According to DFT (PBEsol), GaAl2Sb3 (space group Imm2, orthorhombic) has an average volume per atom of 29 A^3/atom. According to DFT (PBEsol), HfTiN2O (space group Cm) has an average volume per atom of 11 A^3/atom. At the MS2 level, LiNiOS (space group R3m, rhombohedral) (at 16 GPa) shows a density of states N(E) averaged over approximately EF ± 0.2 eV of 0.502 states/eV per atom and an average Fermi velocity of 2.917 10⁵ m/s. At the DFT (r2SCAN) level, a 2D sheet of Ga2SeS shows a calculated bandgap energy of 2.7 eV.